DFT results

- 4H-silicon carbide, nitrogen–hydrogen complex (N_i–H_i), 4H polytype, charge +1, spin 1/2, about Cs symmetry, nucleus: C with 4 Si at 1.84 to 1.91 Å, 2.7 Å from the atom with the most spin, mean of 2 alike: PBEsol on HSE06 geometries isotropic ¹³C hyperfine coupling a 14.7 MHz, axial ¹³C hyperfine coupling b (A∥ = a + 2b) 3.18 MHz, net spin on the atom (in its Voronoi cell) 0.029 electrons
- the reaction cyclo[C(C)CCHCHCHCH]* → CCHCHCHCHCC* on Mo(110): rev-vdW-DF2 (remark: not checked against measurements) reaction energy (each species adsorbed separately) -0.69 eV
- Ru(0001), with a full layer of H in fcc hollows, C atom (in C11H24HfN3, which has no bond to the surface; bonded to H, 2 C and Hf; one of 5 alike) of reacted HfCp(NMe2)3 (turned into C11H24HfN3 (with H from the slab, with no bond to the surface)), coverage 0.99 per nm²: PBEsol ΔSCF on r2SCAN+rVV10 geometries (remark: its lab check passed, but had no case like this; other products may be lower; the hole is probably overscreened in this small cell; a charge-transfer final state, so the main line may lie higher) core-level C 1s binding energy (from the Fermi level, calibrated to one measured line) 285.73 eV
- Mo_6 supported on hydroxylated α-Al2O3 (0001) with 15.3 bridging OH/nm², most stable structure that is 3D or stands on the surface: r2SCAN+rVV10 shortest Mo-Mo distance within the cluster 2.14 Å, shortest distance to a surface O atom 2.22 Å, net Bader charge on the cluster 0.16 e, net Hirshfeld spin moment on the cluster 0.0 μB, adhesion energy against the free cluster frozen in this shape (positive if bound) 3.02 eV
- vitreous Y2Si2O7, reaction Si-O + H2O → Si-OH + H-O of one molecule with one Si-O bond, one site chosen for a low-lying TS, bond length 1.62 Å, attacked Si neighbors: 4 O, leaving O neighbors: 1 Si + 2 Y, angles to the bond: 94°, 126°: r2SCAN on r2SCAN+rVV10 geometries (remark: the same calculation in r2SCAN+rVV10 missed its lab check on reaction energies; a learned potential made the glass; other bonds change too; the search is unsure in glasses with a metal; the attacked bond doesn't fully break) reaction energy (from the free gas and the empty glass, negative if favourable) 0.37 eV
- the aqueous cleavage of the Zr-O bond of Zr(OH)3-OZr(OH)3 (a cluster model of ZrO2) by HF2⁻ with NH4⁺, 3 further explicit waters, etchant at 1 mol/L, its parts already together, a path on which the metal first binds the new group: PBE0-D3(BJ)/SMD//B3LYP-D4 (remark: this method missed its lab check; includes the metal's uptake of water; the metal may hold too few waters; forms with a further bridge, which can be much lower, were left out) Gibbs energy of the reactant complex relative to the separated reactants (25 °C) -39.3 kJ/mol, Gibbs energy of the first transition state relative to the separated reactants (Zr-F forms, 25 °C) -21.3 kJ/mol, Gibbs energy of the first intermediate relative to the separated reactants (with the bond whole and a new group other than water on the metal, 25 °C) -82.0 kJ/mol, Gibbs energy of the second transition state relative to the separated reactants (2 H transfers, 25 °C) -43.1 kJ/mol, Gibbs energy of the second intermediate relative to the separated reactants (with the bond whole and a new group other than water on the metal, 25 °C) -68.8 kJ/mol, Gibbs energy of the third intermediate relative to the separated reactants (with the bond whole and a new group other than water on the metal, 25 °C) -122.1 kJ/mol
- H/Ge(001)-(2×1) with ε∥ = −3.0%, reaction H* + H* → H2(g) (recombinative desorption; both atoms leave one Ge atom) with both atoms from the first of two neighbouring top atoms that aren't dimerised (GeH-H and GeH-H), 2.41 nm² simulation cell: r2SCAN+rVV10 H-H distance at the transition state (a bond that the reaction forms) 1.26 Å, Ge-H distance at the transition state (a bond that the reaction breaks, shorter of two) 1.59 Å, Ge-H distance at the transition state (a bond that the reaction breaks, longer of two) 1.71 Å, lower bound on the transition state's imaginary frequency 1114 cm-1
- ferroelectric orthorhombic hafnium oxide, hafnium-site tantalum: HSE (remark: spin-orbit coupling matters here, and is left out; less sure for a partly filled d or f shell; the host's gap may be too narrow; this method missed its lab check) transition level above valence band (+1/0) 4.68 eV, transition level below conduction band (+1/0) 1.39 eV, transition level above valence band (0/-1) 5.16 eV, transition level below conduction band (0/-1) 0.91 eV, transition level above valence band (-1/-3) 5.32 eV, transition level below conduction band (-1/-3) 0.76 eV
- unmodified TiN (100) surface, ordered monolayer of the carboxylic acid C5H10O2 (R-COOH → RCOO* + ½ H2, R = butyl), 3.74 molecules/nm², 1 per cell: BEEF-vdW on rev-vdW-DF2 geometries (remark: not checked against measurements) reaction energy per molecule (from the uncoated surface and the gas, negative if favourable) -2.32 eV, work function of the uncoated surface 3.15 eV
- InGaZnO4 quenched into the amorphous state at 3 K ps⁻¹, In atom (bonded to 5 O; to 6 O without the defect; 2.99 Å from the defect) at an O vacancy (charge +2; the missing O was bonded to 1 In, 1 Ga and 2 Zn; nearest metals Zn at 1.8 Å, Zn at 1.8 Å, Ga at 2.7 Å, In at 3.0 Å and Zn at 3.0 Å): r²SCAN (remark: such values missed their lab check, which had only other elements; a learned potential made the glass; includes a lasting rearrangement of the glass) quadrupole coupling C_Q of ¹¹⁵In -283 MHz, field-gradient asymmetry η 0.53
- bare Cu(111), RuO4 adsorbed on a full inhibitor layer of butylamine (bound by BuNH2 → C4H10N* + ½ H2; 6.1 per nm²), less one molecule per cell,, 1.48 nm² cell, gas at 10 Pa: transition-state theory on rev-vdW-DF2//r2SCAN+rVV10 (remark: not checked against measurements; with estimated vibrations) log10 of the equilibrium fractional coverage by the intact molecule, ignoring reactions (250 °C) 0.0
- gas-phase dissociation C2H3F → CHF=CH + H, parent molecule: fluoroethylene: PBE0-D3(BJ)//ωB97X-D3(BJ) (remark: not checked against measurements) bond dissociation energy at 0 K 4.76 eV
- diamond cubic silicon, zinc–zinc complex (Zn_Si–Zn_Si), charge -1, spin 1/2, about C2h symmetry, nucleus: Si with 4 Si at 2.34 to 2.36 Å, 3.8 Å from the atom with the most spin, mean of 4 alike: PBEsol on HSE06 geometries (remark: probably depends on the cell's size) net spin on the atom (in its Voronoi cell) 0.011 electrons
- Al at the Σ3 (112)[1-10] symmetric tilt grain boundary in fcc Rh, substituting for Rh, 2.83 solute atoms per nm²: r²SCAN shortest Al-Rh distance 2.57 Å, Bader charge of the Al solute 2.12 e, expansion normal to the boundary, relative to the clean one -0.02 Å
- Cu2O(100) with bridging OH at an areal density of 5.6/nm², standing in for copper's native oxide, reaction [C4H9S]* + Ru(tmm)(CO)3 → [C4H9S]Ru(tmm)(CO)2* + CO (Ru(tmm)(CO)3 = tricarbonyl(trimethylenemethane)ruthenium) at a full inhibitor layer of butanethiol (bound by BuSH + OH* → C4H9S* + H2O; 5.6 per nm²), 1.43 nm² slab cell, gas phase at 10 Pa: transition-state theory on rev-vdW-DF2//r2SCAN+rVV10 (remark: not checked against measurements; from a constrained structure, not a true saddle; with estimated vibrations) Arrhenius activation energy of the reaction from the adsorbed state (250 °C) 6.47 eV, log10 of the rate constant of the reaction from the adsorbed state in s⁻¹ (250 °C) -49.4, log10 of the reaction probability per collision (250 °C) -65.0
- bare wurtzite ZnO(10-10), ordered monolayer of the phosphonic acid C12H27O3P (R-PO(OH)2 → RPO3H* + H*, R = dodecyl, H* on a surface anion): r2SCAN+rVV10 on rev-vdW-DF2 geometries (remark: not checked against measurements; a small difference, which magnifies errors; at one density or more, a proton has passed between the heads, so the equation gives their average form; at one density or more, protons moved, so the layer isn't quite the equation's product) reaction energy per added molecule (on going from 2.98 to 3.98 per nm², negative if favourable) -3.3 eV
- amorphous Ga-Zn-O with Ga:Zn = 5:1, O atom (neighbours Ga at 1.83 Å (which has 5 O), Ga at 1.90 Å (4 O), Zn at 1.99 Å (4 O); 1.79 Å from the defect) at an O vacancy holding one H (charge -1; as H on metal; the missing O was bonded to 2 Ga and 2 Zn; nearest metals Ga at 1.4 Å, Ga at 1.7 Å, Ga at 2.1 Å, Ga at 3.0 Å and Ga at 3.6 Å): HSE06 ΔSCF on r2SCAN geometries (remark: not checked against measurements; a learned potential made the glass; metals trap two of the electrons, and in HSE06 such forms are almost never as stable as charge +1; without the cell's charged background, about 0.2 eV higher per unit of positive charge) core-level O 1s binding-energy shift (relative to its element's mean in the defect-free film) -1.18 eV
- beta-gallium oxide (space group C2/m, no. 12), gallium-site antimony, charge +2, on the Ga site with 6 O at 1.94 to 2.07 Å, atom: O with 2 Ga at 1.89 to 2.03 Å and 1 Sb at 1.97 Å, 2.0 Å from the defect: HSE06 ΔSCF on r2SCAN geometries (remark: such values missed their lab check) core-level O 1s binding-energy shift (relative to the same site in the perfect crystal) 1.62 eV, core-level O 1s binding-energy shift (relative to the mean over O's sites in the perfect crystal) 1.39 eV
- SiO2(101) (α-cristobalite, single SiOH: 4.9 nm⁻²), C atom (in C4H11OSi; bonded to 2 H, O and C) of the adsorbed product of the step O-H* + SiMe3(OEt) → O-SiMe2(OEt)* + CH4, coverage 0.61 × 10¹⁴ cm⁻²: r2SCAN on r2SCAN+rVV10 geometries (remark: the product may have lower forms) Bader charge of C (ground state) 0.50 e, Bader charge of C (with the core hole, counting its charge) -0.58 e, adsorbate's gain of Bader electrons with the core hole (which overstates the charge transfer) 0.08
- vitreous Si4O5N2, one NH3 molecule, saddle-point configuration at one model cell's migration bottleneck, inside a ring containing 7 Si, 3 N and 4 O, centre 2.03 Å from the nearest atom of the guest-free glass, minimum guest–host distance 1.94 Å (H–O): r2SCAN+rVV10 (remark: a learned potential made the glass; a lower path may be missing) harmonic wavenumber of the guest with the glass held still (highest mode) 3760 cm-1, harmonic wavenumber of the guest with the glass held still (2nd highest mode) 3680 cm-1, harmonic wavenumber of the guest with the glass held still (3rd highest mode) 3500 cm-1, harmonic wavenumber of the guest with the glass held still (4th highest mode) 1610 cm-1, harmonic wavenumber of the guest with the glass held still (5th highest mode) 1530 cm-1, harmonic wavenumber of the guest with the glass held still (6th highest mode) 820 cm-1
- aqueous [Zr(C2H5NO2)(OH)2(H2O)4]²⁺, distorted dodecahedral, singlet, ligand bound by 2 carboxyl O, protonated at amine N; ligand, in any protonation state: glycinate: ωB97M-V/SMD//B3LYP-D4 with no outer waters lowest Wiberg bond order from Zr to the ligand's carboxyl O 0.24, highest Wiberg bond order from Zr to the ligand's carboxyl O 0.34, lowest Wiberg bond order from Zr to hydroxide 0.85, highest Wiberg bond order from Zr to hydroxide 0.88, lowest Wiberg bond order from Zr to water 0.29, highest Wiberg bond order from Zr to water 0.33
- 4H-silver, (0001)-oriented single crystal, current direction [11-20], completely diffuse boundary scattering at the surfaces: r2SCAN + a Boltzmann size-effect model thin-film resistivity at 295 K (5 nm thick) 8.02 μΩ cm, thin-film resistivity at 295 K (10 nm thick) 5.34 μΩ cm, thin-film resistivity at 295 K (20 nm thick) 3.80 μΩ cm
- vacuum-separated ZrO2 (100) slab containing 6 cation layers and constructed from the monoclinic structure (space group P21/c), after adsorption of 4 H2O per 28 Å² on each of the two surfaces: r2SCAN+rVV10 (remark: not checked against measurements; some molecules are loosely bound and turn easily; sensitive to the arrangement of H) effective coordination number in cation layer 1 (counted from the face with the higher vacuum level) 6.8, effective coordination number in cation layer 2 (counted from the face with the higher vacuum level) 6.8, effective coordination number in cation layer 3 (counted from the face with the higher vacuum level) 6.7, effective coordination number in cation layer 4 (counted from the face with the higher vacuum level) 6.7, effective coordination number in cation layer 5 (counted from the face with the higher vacuum level) 6.8, effective coordination number in cation layer 6 (counted from the face with the higher vacuum level) 6.8
- CH3C* dissociation into CH3* and C* on the Si-terminated PtSi(011) surface (lattice parameters b < a < c): r2SCAN+rVV10//rev-vdW-DF2 (remark: not checked against measurements; the surface itself rearranges) reaction energy (each species adsorbed separately) 0.23 eV
- the gas-phase reaction CoCp(CO) + Si(CH3)(OSiH3)3 → Co(Si(OSiH3)3)(CH3)Cp(CO), second reactant: a molecular model of a methyl; surface modeled: a low-k organosilicate: transition-state theory with Eckart tunneling on ωB97M-V//ωB97X-D3(BJ) (remark: not checked against measurements; another of the model's groups binds in the highest saddle, which may lie too low; needs a change of spin, so may be far slower; a path in another spin may be far faster) log10 of the rate constant in cm³ molecule⁻¹ s⁻¹ (100 °C, singlet path, high-pressure limit) -26.9, log10 of the rate constant in cm³ molecule⁻¹ s⁻¹ (200 °C, singlet path, high-pressure limit) -25.0, log10 of the rate constant in cm³ molecule⁻¹ s⁻¹ (300 °C, singlet path, high-pressure limit) -23.7, log10 of the rate constant in cm³ molecule⁻¹ s⁻¹ (400 °C, singlet path, high-pressure limit) -22.8
- C (space group Fd-3m), Ti on C's site, charge 0, atom: C with 3 C at 1.53 Å and 1 Ti at 2.06 Å, 2.1 Å from the defect: HSE06 ΔSCF on r2SCAN geometries (remark: such values missed their lab check) core-level C 1s binding-energy shift (relative to the perfect crystal) -2.04 eV
- wurtzite AlN with 16.7% Nd on the cation sublattice, fully relaxed, single Al40Nd8N48 SQS: r2SCAN+rVV10 effective coordination number of Al 3.9, mean bond length of Al 1.912 Å, effective coordination number of Nd 4.1, mean bond length of Nd 2.293 Å, effective coordination number of N 3.5, mean bond length of N 1.924 Å
- β-phase Si3N4 (0001) surface with areal densities of 6.0 NH2/nm² and 6.0 NH/nm², band of the antisymmetric Si-N stretch of N bonded to two C and Si (one mode per cell) at the reacting site after the step N-H* + SiMe2(NMe2)2 → N-SiMe(NMe2)2* + CH4, slab model with a cell area of 1.5 nm²: GGA-PBEsol (remark: such values missed their lab check in r2SCAN+rVV10; the product may have lower forms) harmonic wavenumber 651 cm-1
- zinc-blende InSb (space group F-43m), S on Sb's site: DD-RSH-CAM (remark: a further charge may be stable; this method missed its lab check) highest stable charge 1 e, lowest stable charge 0.00 e
- gas-phase reaction Hf(MeCp)(NEtMe)3 → Hf(MeCp)(NEtMe)2 + NEtMe: ωB97M-V//PBE0-D3(BJ) (remark: not checked against measurements) bond dissociation enthalpy at 298 K 377.8 kJ/mol, Gibbs energy of reaction at 298 K and 1 bar 313 kJ/mol, Gibbs energy of reaction at 500 K and 1 bar 269 kJ/mol, Gibbs energy of reaction at 700 K and 1 bar 226 kJ/mol
- reaction Ti(CH3)2Cp2* + H* → Ti(CH3)Cp2* + CH4* on Si-terminated C54-TiSi2(111): optB88-vdW//rev-vdW-DF2 (remark: the same calculation in rev-vdW-DF2 missed its lab check) activation barrier from the separately adsorbed reactants 1.04 eV
- the reaction Mo(N(CH3)2)2(NH3)* → Mo(N(CH3)2)2(NH2)* + H* on Mo/N-terminated β-Mo2N(001): harmonic transition-state theory on RPBE//rev-vdW-DF2 (remark: the barrier may be too low, as DFT didn't follow the whole path) log10 of the forward rate constant in s⁻¹ (200 °C) 4.7, log10 of the forward rate constant in s⁻¹ (300 °C) 6.1, log10 of the forward rate constant in s⁻¹ (400 °C) 7.0, log10 of the backward rate constant in s⁻¹ (300 °C, per site at unit coverages) -0.1